Crystal & System & Method & Remark & Activation barrier from the separately adsorbed reactants [eV] \\
\hline
the reaction Al(CH3)2Cl* + TiCl4* → Al(CH3)2Cl2* + TiCl3* on Al-terminated γ-TiAl(110) & - & r²SCAN+rVV10//rev-vdW-DF2 & the same calculation in rev-vdW-DF2 missed its lab check; the energy of spin polarization is rev-vdW-DF2's; only an estimate, as no saddle converged; the slab's lower magnetic state isn't used & 1.14 \\
reaction CH2CNCH* + O* → CH2CNC* + OH* on the Ir(111) surface & - & r²SCAN+rVV10//rev-vdW-DF2 & the same calculation in rev-vdW-DF2 missed its lab check & 1.37 \\
HCOOH* + I* -> HCOO* + HI* on Mo (111) & - & optB88-vdW//rev-vdW-DF2 & the same calculation in rev-vdW-DF2 missed its lab check & 1.46 \\
reaction Rh(cod)(Cp)* + O* → Rh(cyclo[CCHCHCHCH])(cod)* + OH* on Rh(111) precovered with 7.6 O per nm² & 1.57 nm² cell, cod: 1,5-cyclooctadiene & optB88-vdW//rev-vdW-DF2 & the same calculation in rev-vdW-DF2 missed its lab check on clean surfaces' barriers; the layer rearranges into a higher form than its reference, and a lower one may exist; the search may have missed a lower arrangement of the layer & 0.55 \\
the reaction CCHCCHO* + O* → CCHCCO* + OH* on Ru(10-11) & - & r²SCAN+rVV10//rev-vdW-DF2 & the same calculation in rev-vdW-DF2 missed its lab check & 1.87 \\
reaction TaF5* + AlCl3* → AlCl3F* + TaF4* on the Al-terminated Al3Ta(110) surface & - & r²SCAN+rVV10//rev-vdW-DF2 & the same calculation in rev-vdW-DF2 missed its lab check & 0.29 \\
reaction H2O* + O* → 2 OH* on Si-terminated tetragonal MoSi2(112) precovered with 14.5 O per nm² & A = 1.24 nm² & optB88-vdW//rev-vdW-DF2 & the same calculation in rev-vdW-DF2 missed its lab check on clean surfaces' barriers; the surface itself rearranges; the layer has a lower arrangement that the search missed; the layer rearranges into a lower form than its reference; may include a further rebuilding of the surface & 0.19 \\
the reaction Ir(acac)* + H* → Ir* + Hacac* on Si-terminated IrSi(011) (axes b < a < c) & Hacac: acetylacetone (enol), acac: acetylacetonate & optB88-vdW//rev-vdW-DF2 & the same calculation in rev-vdW-DF2 missed its lab check & 1.52 \\
CCHCHCO* + O* -> CCCHCO* + OH* on W (110) & - & rev-vdW-DF2 & this method missed its lab check; the barrier may be too low, as DFT didn't follow the whole path & 2.17 \\
elementary step Al(CH$_{3}$)$_{2}$Cl* + RhCl(CO)$_{2}$* → Al(CH$_{3}$)$_{2}$Cl$_{2}$* + Rh(CO)$_{2}$* on Al/Rh-terminated RhAl(110) & - & RPBE//rev-vdW-DF2 & close to its periodic image, so may depend on the cell's size; only an estimate, as no saddle converged; further bonds break past the saddle & 0.78 \\
MoOCl$_{4}$* + SiCl$_{3}$* → MoOCl$_{3}$* + SiCl$_{4}$* step on the (110) surface of Mo$_{3}$Si with Si termination & - & RPBE//rev-vdW-DF2 & - & 1.06 \\
the reaction Sc(Me-amd)* + H* → Sc* + HMe-amd* on Al/Sc-terminated Al3Sc(111) & HMe-amd: N,N'-dimethylacetamidine, Me-amd: N,N'-dimethylacetamidinate & rev-vdW-DF2 & this method missed its lab check; the saddle is only one stage's, and another may be higher; the barrier may be too low, as DFT didn't follow the whole path; DFT didn't follow the whole path & 2.35 \\
C$_{2}$H$_{5}$* + O* -> C$_{2}$H$_{4}$* + OH* on Cu (111) & - & RPBE//rev-vdW-DF2 & - & 0.55 \\
reaction NH2* + NH* → NH3* + N* on N/Ti-terminated TiN(100) & - & rev-vdW-DF2 & this method missed its lab check & 0.83 \\